First-principles data

crystal; system; functional; remark; result
α-cristobalite SiO2(101) with 4.9 single silanols per nm²; band of the O-H stretch of hydrogen-bonded OH bonded to Mo (one mode per cell) at the reacting site after the step O-MoOCl3* + H2O → O-MoOCl2(OH)* + HCl (earlier: MoOCl4 binds at O-H and loses Cl as HCl), 1.6 nm² cell; rev-vdW-DF2; "not checked against measurements; the product may have lower forms"; integrated IR absorption intensity per cell, polarised along the surface normal 230 km/mol
(0001) face of beta-Si3N4 carrying 6.0 NH2 sites and 6.0 NH sites per nm²; band of the N-H stretch of hydrogen-bonded NH bonded to two Si (one mode per cell) at the reacting site after the step Ru(chd)(CO)3 → Ru(chd)(CO)2* + CO (chd = 1,3-cyclohexadiene), 1.5 nm² cell; r2SCAN+rVV10; "not checked against measurements; the product may have lower forms"; integrated IR absorption intensity per cell, polarised along the surface normal 8.1 km/mol
Si(111) with each topmost Si atom capped by a single OH group; band of the bend of OH bonded to Si (5 modes per cell) at the reacting site before the step O-H* + MoO2Cl2 → O-MoO2Cl* + HCl, 1.2 nm² cell; DFT-PBEsol; "not checked against measurements; an idealized termination; rough, from few k-points"; absolute IR intensity A per cell (E ∥ surface, both directions summed) 420 km/mol
a-InGaZnO4 (6.9 OH/nm²); "band of the bend of OH bonded to Al, Ga and In (the higher in wavenumber of 2 such; one mode per cell) at the reacting site after the step O-H* + O-AlMe2* → (O)2AlMe* + CH4 (earlier: AlMe3 monomer binds at O-H and loses Me as CH4), 1.2 nm² cell"; DFT-PBEsol; "not checked against measurements; one small patch, and a learned potential made the glass; another conformer than in r2SCAN+rVV10; the product may have lower forms"; integrated IR absorption intensity per cell, polarised along the surface normal 20 km/mol
hydroxylated alpha-Al2O3 (0001) carrying 15.3 × 10¹⁴ bridging OH/cm²; "band of the antisymmetric Si-C stretch of CH3 bonded to Si (mixed with the Al-O stretch of OH bonded to two Al; rock of CH3 bonded to Si; 2 modes per cell) at the reacting site after the step O-H* + SiMe3(NMe2) → O-SiMe3* + HNMe2, 1.4 nm² cell"; r2SCAN+rVV10; "not checked against measurements; the product may have lower forms"; integrated IR absorption intensity per cell, polarised along the surface normal 19 km/mol
Ru(0001), with a quarter layer of O in hcp hollows (2×2); band of the antisymmetric C-H stretch of CH3 bonded to Pt (6 modes per cell) at the reacting site after the step Pt(MeCp)Me3 → C9H15Pt* + H* (Pt(MeCp)Me3 dissociates at a C-H bond of the ring's methyl), 1.0 nm² cell; DFT-PBEsol; "not checked against measurements; the product may have lower forms"; integrated IR absorption intensity per cell, polarised along the surface normal 33 km/mol